Simulation summary

AgCuIrNb (Pmmm, No. 47)
functional: PET-MAD-S 1.6 (machine-learned potential)
elastic Debye temperature: 220.6 K

CuIrPt (C2/m, No. 12)
functional: MACE-MPA-0 (machine-learned potential)
elastic Debye temperature: 314.7 K